[LDA] brookite TiO2 with 1 Al for Ti and 1 Ta for Ti in 8 formula units, lowest arrangement found, stress-free (remark: the same calculation in r2SCAN+rVV10 missed its lab check; these methods wrongly put other TiO2 phases below rutile; the brookite cell's phonons weren't tested): total energy with respect to the rutile phase = -28.1 meV per formula unit
[r²SCAN+rVV10] 16-formula-unit brookite TiO₂ cell containing 2 Al in place of Ti and 1 vacant O site, one quasi-random cell, stress-free (remark: this method missed its lab check; these methods wrongly put other TiO2 phases below rutile; the brookite cell's phonons weren't tested): total energy with respect to the rutile phase = -7.0 meV per formula unit
[HSE06 on r²SCAN+rVV10 geometries] TiO₂ in the α-PbO₂ structure with 4 Ti replaced by Te in a cell of 8 formula units, one quasi-random cell, stress-free (remark: the same calculation in r2SCAN+rVV10 missed its lab check; functionals give different forms of the rutile cell; functionals give different forms of the α-PbO2-type cell; these methods wrongly put other TiO2 phases below rutile; the α-PbO2-type cell's phonons weren't tested): total energy with respect to the rutile phase = -128.4 meV per formula unit
[r²SCAN+rVV10] TiO₂ in the α-PbO₂ structure with 2 Ti replaced by Zr in a cell of 8 formula units, one quasi-random cell, stress-free (remark: this method missed its lab check; these methods wrongly put other TiO2 phases below rutile; the α-PbO2-type cell's phonons weren't tested): total energy with respect to the rutile phase = -66.1 meV per formula unit
[LDA] 16-formula-unit anatase TiO₂ supercell with 1 Ge substituted for Ti, stress-free (remark: the same calculation in r2SCAN+rVV10 missed its lab check; these methods wrongly put other TiO2 phases below rutile): total energy with respect to the rutile phase = -21.3 meV per formula unit
[r²SCAN+rVV10] anatase TiO2 with 1 Ca for Ti and 2 F for O in 16 formula units, lowest arrangement found, stress-free (remark: this method missed its lab check; the rutile cell can't hold a distortion that may lower it; these methods wrongly put other TiO2 phases below rutile): total energy with respect to the rutile phase = -18.3 meV per formula unit
[r²SCAN+rVV10] anatase polymorph of TiO₂ doped substitutionally with 1 La (for Ti) and interstitially with 1 H per 16 formula units, lowest arrangement found, stress-free (remark: this method missed its lab check; the rutile cell is partly reconstructed; the rutile cell can't hold a distortion that may lower it; these methods wrongly put other TiO2 phases below rutile): total energy with respect to the rutile phase = -2.4 meV per formula unit
[r²SCAN+rVV10] anatase polymorph of TiO₂ with 1 N and 1 F incorporated substitutionally at O sites for every 16 formula units, lowest arrangement found, stress-free (remark: this method missed its lab check; these methods wrongly put other TiO2 phases below rutile): total energy with respect to the rutile phase = -0.1 meV per formula unit
[PBEsol] anatase TiO2 with 1 Nd for Ti and 1 Ta for Ti in 8 formula units, lowest arrangement found, stress-free (remark: the same calculation in r2SCAN+rVV10 missed its lab check; functionals give different forms of the rutile cell; these methods wrongly put other TiO2 phases below rutile): total energy with respect to the rutile phase = -95.4 meV per formula unit
[LDA] α-PbO2-type TiO2 with 2 La for Ti and 2 F for O in 8 formula units, lowest arrangement found, stress-free (remark: the same calculation in r2SCAN+rVV10 missed its lab check; the rutile cell is partly reconstructed; the α-PbO2-type cell is partly reconstructed; these methods wrongly put other TiO2 phases below rutile; the α-PbO2-type cell's phonons weren't tested): total energy with respect to the rutile phase = -226.3 meV per formula unit
[PBEsol] α-PbO2-type TiO2 with 2 W for Ti and 1 Ti vacancy in 8 formula units, lowest arrangement found, stress-free (remark: the same calculation in r2SCAN+rVV10 missed its lab check; these methods wrongly put other TiO2 phases below rutile; the α-PbO2-type cell's phonons weren't tested): total energy with respect to the rutile phase = 32.9 meV per formula unit
[PBEsol] α-PbO2-type GeO2, stress-free (remark: the same calculation in r2SCAN+rVV10 missed its lab check; the α-PbO2-type cell's phonons weren't tested): total energy with respect to the rutile phase = 97.9 meV per formula unit
[r²SCAN+rVV10] α-PbO₂-type TiO₂ supercell (8 formula units) containing 1 W_Ti and 2 N_O substitutional defects, lowest arrangement found, stress-free (remark: this method missed its lab check; these methods wrongly put other TiO2 phases below rutile; the α-PbO2-type cell's phonons weren't tested): total energy with respect to the rutile phase = -23.1 meV per formula unit
[HSE06 on r²SCAN+rVV10 geometries] α-PbO₂-type TiO₂ supercell (8 formula units) containing 1 Al_Ti and 1 F_O substitutional defects, lowest arrangement found, stress-free (remark: the same calculation in r2SCAN+rVV10 missed its lab check; these methods wrongly put other TiO2 phases below rutile; the α-PbO2-type cell's phonons weren't tested): total energy with respect to the rutile phase = 11.1 meV per formula unit
[HSE06 on r²SCAN+rVV10 geometries] 8-formula-unit anatase TiO₂ supercell with 5 Hf substituted for Ti, one quasi-random cell, stress-free (remark: the same calculation in r2SCAN+rVV10 missed its lab check; these methods wrongly put other TiO2 phases below rutile): total energy with respect to the rutile phase = -81.6 meV per formula unit
[r²SCAN+rVV10] TiO₂ in the α-PbO₂ structure with 4 Ti replaced by Ge in a cell of 8 formula units, one quasi-random cell, stress-free (remark: this method missed its lab check; these methods wrongly put other TiO2 phases below rutile; the α-PbO2-type cell's phonons weren't tested): total energy with respect to the rutile phase = 10.1 meV per formula unit
[PBEsol] anatase-type TiO₂ containing 2 oxygen vacancies and 4 Ti-site In for every 8 formula units, lowest arrangement found, stress-free (remark: the same calculation in r2SCAN+rVV10 missed its lab check; the rutile cell is probably only metastable; the anatase cell is partly reconstructed; these methods wrongly put other TiO2 phases below rutile): total energy with respect to the rutile phase = -279.2 meV per formula unit
[PBEsol] TiO₂ in the α-PbO₂ structure with 2 Ti replaced by Ce in a cell of 8 formula units, one quasi-random cell, stress-free (remark: the same calculation in r2SCAN+rVV10 missed its lab check; the rutile cell is partly reconstructed; the α-PbO2-type cell is partly reconstructed; these methods wrongly put other TiO2 phases below rutile; the α-PbO2-type cell's phonons weren't tested): total energy with respect to the rutile phase = -101.7 meV per formula unit
[LDA] 8-formula-unit anatase TiO₂ supercell with 1 Sn substituted for Ti, stress-free (remark: the same calculation in r2SCAN+rVV10 missed its lab check; these methods wrongly put other TiO2 phases below rutile): total energy with respect to the rutile phase = -3.5 meV per formula unit
[r²SCAN+rVV10] α-PbO2-type TiO2 with 1 Ga for Ti and 1 Ta for Ti in 8 formula units, lowest arrangement found, stress-free (remark: this method missed its lab check; these methods wrongly put other TiO2 phases below rutile; the α-PbO2-type cell's phonons weren't tested): total energy with respect to the rutile phase = -31.5 meV per formula unit
[LDA] TiO₂ in the α-PbO₂ structure with 1 Ti replaced by Te in a cell of 16 formula units, stress-free (remark: the same calculation in r2SCAN+rVV10 missed its lab check; these methods wrongly put other TiO2 phases below rutile; the α-PbO2-type cell's phonons weren't tested): total energy with respect to the rutile phase = -28.5 meV per formula unit
[HSE06 on r²SCAN+rVV10 geometries] anatase polymorph of TiO₂ with 1 Sc and 1 Ta incorporated substitutionally at Ti sites for every 8 formula units, lowest arrangement found, stress-free (remark: the same calculation in r2SCAN+rVV10 missed its lab check; these methods wrongly put other TiO2 phases below rutile): total energy with respect to the rutile phase = -88.9 meV per formula unit
[PBEsol] α-PbO2-type TiO2 with 1 B for Ti and 1 Ta for Ti in 8 formula units, lowest arrangement found, stress-free (remark: the same calculation in r2SCAN+rVV10 missed its lab check; these methods wrongly put other TiO2 phases below rutile; the α-PbO2-type cell's phonons weren't tested): total energy with respect to the rutile phase = 5.5 meV per formula unit
[LDA] anatase polymorph of TiO₂ with 1 Be and 2 Ta incorporated substitutionally at Ti sites for every 16 formula units, lowest arrangement found, stress-free (remark: the same calculation in r2SCAN+rVV10 missed its lab check; the rutile cell is partly reconstructed; the rutile cell can't hold a distortion that may lower it; these methods wrongly put other TiO2 phases below rutile): total energy with respect to the rutile phase = 11.7 meV per formula unit